Calculated properties

Task: estimate the r²SCAN result for Pt5In4Al2 (space group P3m1).
Answer: net magnetic moment 0.00 μB per atom

Q: What does HSE give for Rb3AgO (space group Pm-3m)?
A: The net magnetic moment is 0.00 μB per atom.

Q: What does r²SCAN give for YIr4B4 (space group P42/nmc, #137)?
A: The net magnetic moment is 0.00 μB per atom.

Task: estimate the r2SCAN+U result for Y2MnFeO6 (space group P21/c, #14).
Answer: net magnetic moment 0.00 μB per atom